Compound, Symmetry, Method, Density of states within about 0.2 eV of the Fermi energy [states/eV per atom]
carborundum (SiC), "P3m1, trigonal", rSCAN, 0.243